Simulation summary

Formula  System  Method  Remark  Result
boron incorporated at one Si lattice site 0.6 Å beneath the Si-terminated (111) surface of TiSi2 (C54)  axes a < b < c  RPBE on rescaled rev-vdW-DF2 geometries  the same calculation in rev-vdW-DF2 missed its lab check on pure metals; the clean surface is partly reconstructed  substitution energy of B for Si (B referenced to gas-phase BH3 minus 3/2 H2, Si to solid Si) 0.01 eV; seg. energy (ref. like site at depth 4.4 Å, negative favors this site) -0.56 eV
N in place of one Al atom 4.0 Å below the Al-terminated Al3Ta(110) surface  N relaxes off the site  RPBE on rescaled rev-vdW-DF2 geometries  the same calculation in rev-vdW-DF2 missed its lab check on pure metals  substitution energy of N for Al (N referenced to gas-phase NH3 minus 3/2 H2, Al to solid Al) 2.18 eV
IrAl(110) slab with one Cu atom substituted at the Al site 2.2 Å below its Al/Ir-terminated surface  -  BEEF-vdW on rescaled rev-vdW-DF2 geometries  the same calculation in rev-vdW-DF2 missed its lab check on pure metals  formation energy of substitutional Cu on the Al site (referenced to the elemental solids) 2.24 eV; seg. energy (ref. like site at depth 4.4 Å, negative favors this site) 0.25 eV
Sb in place of one Cu atom in the top plane of the Cu(100) surface  -  r2SCAN+rVV10 on rescaled rev-vdW-DF2 geometries  the same calculation in rev-vdW-DF2 missed its lab check on pure metals  substitution energy of Sb for Cu (Sb referenced to gas-phase SbH3 minus 3/2 H2, Cu to solid Cu) -2.61 eV; seg. energy (ref. like site at depth 5.4 Å, negative favors this site) -1.88 eV
RuAl(110) slab with one Cu atom substituted at the Al site 4.2 Å below its Al/Ru-terminated surface  -  rev-vdW-DF2  this method missed its lab check on pure metals  formation energy of substitutional Cu on the Al site (referenced to the elemental solids) 2.18 eV
Si in place of one Mo atom 4.6 Å below the Mo/Si-terminated tetragonal MoSi2(110) surface  -  RPBE on rescaled rev-vdW-DF2 geometries  the same calculation in rev-vdW-DF2 missed its lab check on pure metals  formation energy of substitutional Si on the Mo site (referenced to the elemental solids) 4.46 eV
N substituting for one Rh atom in the first layer of the Rh(100) surface  N relaxes off the site  RPBE on rescaled rev-vdW-DF2 geometries  the same calculation in rev-vdW-DF2 missed its lab check on pure metals  substitution energy of N for Rh (N referenced to gas-phase NH3 minus 3/2 H2, Rh to solid Rh) 1.23 eV; seg. energy (ref. like site at depth 3.7 Å, negative favors this site) -2.52 eV
Cu_Ni in FM Ni(100) (site depth 3.4 Å)  -  r2SCAN+rVV10 on rescaled rev-vdW-DF2 geometries  the same calculation in rev-vdW-DF2 missed its lab check on pure metals  E_sub (Cu from Cu(s), Ni to FM Ni(s)) 0.21 eV; seg. energy (ref. like site at depth 5.2 Å, negative favors this site) 0.01 eV
As_Mo in Mo(100) (site depth 3.0 Å)  -  rev-vdW-DF2  this method missed its lab check on pure metals  substitution energy of As for Mo (As referenced to gas-phase AsH3 minus 3/2 H2, Mo to solid Mo) -0.60 eV; seg. energy (ref. like site at depth 4.6 Å, negative favors this site) -0.52 eV
Pt substituting for one Pd atom in the first layer of the Pd(100) surface  -  RPBE on rescaled rev-vdW-DF2 geometries  the same calculation in rev-vdW-DF2 missed its lab check on pure metals  formation energy of substitutional Pt on the Pd site (referenced to the elemental solids) 0.10 eV; seg. energy (ref. like site at depth 3.9 Å, negative favors this site) 0.19 eV
RhAl(110) slab with one As atom substituted at the Al site 4.3 Å below its Al/Rh-terminated surface  -  rev-vdW-DF2  this method missed its lab check on pure metals  substitution energy of As for Al (As referenced to gas-phase AsH3 minus 3/2 H2, Al to solid Al) 1.77 eV
substitutional I at the Sc site 2.6 Å below the Al/Sc-terminated Al3Sc(111) surface  I relaxes off the site  r2SCAN+rVV10 on rescaled rev-vdW-DF2 geometries  the same calculation in rev-vdW-DF2 missed its lab check on pure metals; metastable, as a structure with a displaced host atom lies lower  formation energy of substitutional I on the Sc site relative to HI(g) − 1/2 H2(g) and Sc(s) 3.79 eV; seg. energy (ref. like site at depth 4.9 Å, negative favors this site) -2.07 eV
NiAl(110) slab with one W atom substituted at the Al site 4.2 Å below its Al/Ni-terminated surface  -  BEEF-vdW on rescaled rev-vdW-DF2 geometries  the same calculation in rev-vdW-DF2 missed its lab check on pure metals  formation energy of substitutional W on the Al site (referenced to the elemental solids) 2.44 eV
Pt_Ru in Ru(10-10) (site depth 0.7 Å)  -  BEEF-vdW on rescaled rev-vdW-DF2 geometries  the same calculation in rev-vdW-DF2 missed its lab check on pure metals  formation energy of substitutional Pt on the Ru site (referenced to the elemental solids) -0.38 eV; seg. energy (ref. like site at depth 4.6 Å, negative favors this site) -0.36 eV
Hf_Ta in Ta(110) (site depth 2.2 Å)  -  rev-vdW-DF2  this method missed its lab check on pure metals  formation energy of substitutional Hf on the Ta site (referenced to the elemental solids) 0.36 eV; seg. energy (ref. like site at depth 4.6 Å, negative favors this site) -0.01 eV
substitutional P at the Si site 1.6 Å below the Ni/Si-terminated NiSi(010) surface  axes b < a < c  r2SCAN+rVV10 on rescaled rev-vdW-DF2 geometries  the same calculation in rev-vdW-DF2 missed its lab check on pure metals  substitution energy of P for Si (P referenced to gas-phase PH3 minus 3/2 H2, Si to solid Si) -0.20 eV; seg. energy (ref. like site at depth 5.0 Å, negative favors this site) -0.14 eV
Cl_W in W(110) (site depth 2.2 Å)  -  r2SCAN+rVV10 on rescaled rev-vdW-DF2 geometries  the same calculation in rev-vdW-DF2 missed its lab check on pure metals  formation energy of substitutional Cl on the W site relative to HCl(g) − 1/2 H2(g) and W(s) 5.13 eV; seg. energy (ref. like site at depth 4.4 Å, negative favors this site) -0.25 eV
single Zn_Si defect 1.5 Å beneath the Si-terminated IrSi(011) surface  axes b < a < c  rev-vdW-DF2  this method missed its lab check on pure metals  formation energy of substitutional Zn on the Si site (referenced to the elemental solids) 1.70 eV; seg. energy (ref. like site at depth 4.5 Å, negative favors this site) 0.04 eV
Ru/Si-terminated CsCl-type RuSi(110) with one Ru atom replaced by Al at a depth of 0.2 Å  -  RPBE on rescaled rev-vdW-DF2 geometries  the same calculation in rev-vdW-DF2 missed its lab check on pure metals  formation energy of substitutional Al on the Ru site (referenced to the elemental solids) 0.95 eV; seg. energy (ref. like site at depth 4.2 Å, negative favors this site) -1.31 eV
Mo_Ru in a-Ru50Zr50  mean over sites  PBEsol on r2SCAN geometries  not checked against measurements; a learned potential made the glass  ΔE_sub, reference: bulk Mo, bulk Ru 1.18 eV
Mo_Nb in a-Ni60Nb40  mean over sites  RPBE on r2SCAN geometries  not checked against measurements; a learned potential made the glass; only 2 sites gave a value  ΔE_sub, reference: bulk Mo, bulk Nb 0.47 eV
one bromine atom incorporated on the silicon sublattice in the outermost plane of the silicon-terminated (110) face of Mo3Si  Br relaxes off the site  RPBE on rescaled rev-vdW-DF2 geometries  the same calculation in rev-vdW-DF2 missed its lab check on pure metals  formation energy of substitutional Br on the Si site relative to HBr(g) − 1/2 H2(g) and Si(s) 0.66 eV; seg. energy (ref. like site at depth 3.2 Å, negative favors this site) -5.14 eV
single As_Si defect 1.4 Å beneath the Si-terminated NiSi2(111) surface  -  r2SCAN+rVV10 on rescaled rev-vdW-DF2 geometries  the same calculation in rev-vdW-DF2 missed its lab check on pure metals  substitution energy of As for Si (As referenced to gas-phase AsH3 minus 3/2 H2, Si to solid Si) 0.58 eV; seg. energy (ref. like site at depth 4.6 Å, negative favors this site) 0.15 eV
single Zn_Si defect 1.9 Å beneath the Si-terminated TaSi2(10-12) surface  -  RPBE on rescaled rev-vdW-DF2 geometries  the same calculation in rev-vdW-DF2 missed its lab check on pure metals  formation energy of substitutional Zn on the Si site (referenced to the elemental solids) 1.35 eV; seg. energy (ref. like site at depth 4.2 Å, negative favors this site) 0.30 eV